Simulation summary

r²SCAN+rVV10 gives Ba6As2NSe (P21/c) a mean Bader charge on barium atoms of 1.20 e, a mean Bader charge on arsenic atoms of -1.92 e, a mean Bader charge on nitrogen atoms of -1.87 e and a mean Bader charge on selenium atoms of -1.48 e.
r2SCAN meta-GGA gives Cu<sub>2</sub>C<sub>2</sub>N<sub>3</sub>H<sub>2</sub>Br<sub>2</sub> (C2/c) a mean Bader charge on copper atoms of 0.80 e, a mean Bader charge on carbon atoms of 1.09 e, a mean Bader charge on nitrogen atoms of -0.99 e, a mean Bader charge on hydrogen atoms of 0.14 e and a mean Bader charge on bromine atoms of -0.54 e.
r2SCAN meta-GGA gives ordered Ba<sub>0.5</sub>Ca<sub>0.5</sub>P<sub>2</sub>O<sub>6</sub> (P2<sub>1</sub>/c) a mean Bader charge on barium atoms of 1.72 e, a mean Bader charge on calcium atoms of 1.68 e, a mean Bader charge on phosphorus atoms of 3.88 e and a mean Bader charge on oxygen atoms of -1.58 e.
r2SCAN meta-GGA gives CoGa<sub>4</sub>Ti<sub>5</sub> (P4/mmm) a mean Bader charge on titanium atoms of 1.03 e, a mean Bader charge on cobalt atoms of -1.30 e and a mean Bader charge on gallium atoms of -0.97 e.